Simulation summary

Calculations on LiGaGe₂Se₆ in Cc, monoclinic with DFT-HSE06 yield a calculated E_g of 2.38 eV. Experiment gives LiGaGe2Se6 (Fdd2) a band gap of 2.64 eV.
Calculations on RuIr5 in Cmmm with DFT-r2SCAN yield an elongation of the equilibrium crystal shape of 1, a flatness of the equilibrium crystal shape of 1.026, an area-weighted mean surface energy from the Wulff construction of 2.75 J m⁻², an energy of formation for a particle 5 nanometres in size of 0.278 eV/atom and a sphericity Ψ of the equilibrium particle shape of 0.92.
With r2SCANh, we obtain for Be₈PbSn₇As₁₂P₄ in P1, triclinic a calculated E_g of 1.00 eV.
With HSE06+D3, we obtain for LaSb₃S₆ in P2₁/m, monoclinic (remark: relaxed again to a volume 10% smaller than its try's) a HSE06 bulk modulus of 41 GPa, a modulus of rigidity from HSE06 of 23 GPa and an elastic modulus E at the HSE06 level of 58 GPa.
With r2SCAN+rVV10, we obtain for Sc₃Sb₂Te in Immm, orthorhombic a net magnetization of 0.00 Bohr magnetons per atom.
Calculations on TiSnO₄ in P4̄2₁m, tetragonal with r2SCAN+U yield a net magnetization of 0.00 Bohr magnetons per atom.
With DFT-PBEsol, we obtain for BaAl₄ in I4/mmm, tetragonal a volume of 22.9 Å³/atom.
Calculations on GeV₃O₉ in P1̄, triclinic with r2SCAN+U yield a bulk modulus B_0 of 50 GPa.
With r2SCAN+rVV10, we obtain for ThNBr in P4/nmm, tetragonal a bulk modulus B_0 of 60 GPa.
Calculations on HgNO₃ in P2₁, monoclinic with DFT-r2SCAN yield a density ρ of 5.65 g/cm3, a decomposition energy (negative if stable) of 15 meV/atom and a cohesive energy E_c of 3.09 eV/atom.
Calculations on PrSnH in Cmcm, orthorhombic with DFT-r2SCAN yield a formation energy per atom of -0.76 eV/atom.
With DFT-r2SCAN, we obtain for Y₂Mo₃Ge₄ in Pnma, orthorhombic a shear modulus of 92 GPa and a Young modulus of 229 GPa.
With the study of a defect in HSE06 (in r2SCAN+rVV10's lattice), we obtain for the Co_Zn defect in MgZn₂Te₃ in Cc, monoclinic a HSE06 acceptor ionisation energy of the defect, measured from the top of the valence band of 1.85 eV and a depth of the deepest CTL from the closest band edge (HSE06 hybrid functional) of 0.74 eV.
With r2SCANh, we obtain for Bi₈Cd₁₆TaSb₇O₄₈ in R3, rhombohedral a formation energy per atom of -1.45 eV/atom.
Calculations on the (210) surface of Zr5TaSi4 in P4/m with r2SCAN+rVV10 yield a work function φ of 3.86 eV.
Calculations on the (001) NiAl₂O₄ surface in Imma, orthorhombic with HSE06, as a correction to r2SCAN+U+rVV10 (remark: about 3.0 eV less on a face of like energy) yield a HSE06-calculated ionization energy (IE) of 9.50 eV and an E_vac − E_CBM (HSE06, most stable face) of 4.41 eV.